Within PET-OMAD-S (machine-learned potential), rhombohedral Au4B in R-3m, #166 is found to have a lowest optical phonon at the zone centre (negative if imaginary) of 46.33 cm⁻¹. Within PBEsol, tetragonal InLiGeS4 in I-4, #82 is found to have a lowest optical phonon at the zone centre (negative if imaginary) of 83.19 cm⁻¹, a mean electronic relative permittivity of 5.241, a long-wavelength refractive index (mean over directions) of 2.289 and a birefringence (extraordinary less ordinary index) of 0.049. tetragonal HgSnSe2 in I-42d, #122 was studied in PET-MAD-S 1.6 (machine-learned potential), where its lowest optical phonon at the zone centre (negative if imaginary) equals -37.33 cm⁻¹. Within r²SCAN+D3(BJ), orthorhombic Cl in Cmce, #64 is found to have a lowest optical phonon at the zone centre (negative if imaginary) of 47.55 cm⁻¹. Within SevenNet-0 (machine-learned potential), orthorhombic Ag2LiPd4 in Immm, #71 is found to have a lowest optical phonon at the zone centre (negative if imaginary) of 26.40 cm⁻¹. trigonal Ti4Si2CN in P-3m1, #164 was studied in HSE12s, where its lowest optical phonon at the zone centre (negative if imaginary) equals 127.4 cm⁻¹. orthorhombic Hg3GeS2Se2 in Cmmm, #65 was studied in PET-OMat-S (machine-learned potential), where its lowest optical phonon at the zone centre (negative if imaginary) equals -81.90 cm⁻¹. tetragonal Pt2FeTi in I4/mmm, #139 was studied in PET-OMat-S (machine-learned potential), where its lowest optical phonon at the zone centre (negative if imaginary) equals 94.19 cm⁻¹. Within PET-MAD-S 1.6 (machine-learned potential), tetragonal Sn2HgBeAs4 in I-4, #82 is found to have a lowest optical phonon at the zone centre (negative if imaginary) of 53.39 cm⁻¹. MoPtPdCu in F-43m was studied in EAM (force field), where its lowest optical phonon at the zone centre (negative if imaginary) equals 119.5 cm⁻¹. Within rVV10, monoclinic C10H16N2O3Se4 in C2/c, #15 (cell parameters taken from C10H16N2O3S4) is found to have a lowest optical phonon at the zone centre (negative if imaginary) of 16.92 cm⁻¹. Within PBEsol, tetragonal HgZrMg in P4/nmm, #129 is found to have a lowest optical phonon at the zone centre (negative if imaginary) of 43.48 cm⁻¹. Pd9AuSn2 in P-3m1 was studied in MACE-MPA-0 (machine-learned potential), where its lowest optical phonon at the zone centre (negative if imaginary) equals 37.95 cm⁻¹. Within r2SCAN, MgPb2SeTe2 in Immm is found to have a lowest optical phonon at the zone centre (negative if imaginary) of -132.4 cm⁻¹. rhombohedral BiHg2SbO6 in R-3, #148 was studied in PET-OMat-S (machine-learned potential), where its lowest optical phonon at the zone centre (negative if imaginary) equals 34.56 cm⁻¹. Within MACE-MPA-0 (machine-learned potential), TaRuN in P4/nmm (remark: doubtful: it relaxed to a cell whose proportions differ from the given one's by over 8%) is found to have a lowest optical phonon at the zone centre (negative if imaginary) of 49.40 cm⁻¹. triclinic Ni9Nb4Ti2 in P-1, #2 was studied in MACE-MPA-0 (machine-learned potential), where its lowest optical phonon at the zone centre (negative if imaginary) equals 86.22 cm⁻¹. Zr3TiC2In2 in P3m1 was studied in PBEsol, where its lowest optical phonon at the zone centre (negative if imaginary) equals 64.92 cm⁻¹. rhombohedral BiIrPb2O6 in R-3, #148 was studied in HSE06, where its lowest optical phonon at the zone centre (negative if imaginary) equals 50.02 cm⁻¹. orthorhombic TiAg2BeTe4 in Ama2, #40 was studied in PET-MAD-S 1.6 (machine-learned potential), where its lowest optical phonon at the zone centre (negative if imaginary) equals 23.45 cm⁻¹. Within r2SCAN, rorisite (CaFCl) in P4/nmm, #129 (-1.2% biaxial strain parallel to (001)) is found to have a lowest optical phonon at the zone centre (negative if imaginary) of 147.5 cm⁻¹. Within MACE-MPA-0 (machine-learned potential), Mo2NiCo in P4/mmm is found to have a lowest optical phonon at the zone centre (negative if imaginary) of 120.3 cm⁻¹. hexagonal SnIn2O in P6_3/mmc, #194 was studied in PBEsol, where its lowest optical phonon at the zone centre (negative if imaginary) equals -111.9 cm⁻¹. Within rVV10, triclinic C9H5N in P-1, #2 is found to have a lowest optical phonon at the zone centre (negative if imaginary) of 26.75 cm⁻¹.